PET-OMat-S (machine-learned potential) run on trigonal Al5InP6 (space group P3m1, No. 156) finished: softest optical mode frequency at q = 0 (negative if unstable) = 47.89 cm^-1, direction-averaged lattice contribution to the thermal conductivity at 300 K = 33.41 W/m·K, phonon thermal conductivity perpendicular to the c-axis at 300 K = 43.36 W/m·K, c-axis component of the lattice thermal conductivity tensor at 300 K = 13.52 W/m·K, average κL at 300 K (isotopically pure) = 33.45 W/m·K
PET-OMAD-S+D3(BJ) (machine-learned potential) run on tetragonal SnMgBaSe4 (space group P4/nbm, No. 125) finished: softest optical mode frequency at q = 0 (negative if unstable) = 27.44 cm^-1
BEEF-vdW run on tetragonal AlGa2ZnCa (space group I-4m2, No. 119) finished: softest optical mode frequency at q = 0 (negative if unstable) = 66.34 cm^-1
r2SCAN meta-GGA run on orthorhombic Al4InSb5 (space group Imm2, No. 44) finished: softest optical mode frequency at q = 0 (negative if unstable) = 45.31 cm^-1, direction-averaged lattice contribution to the thermal conductivity at 300 K = 20.28 W/m·K, average κL at 300 K (isotopically pure) = 20.58 W/m·K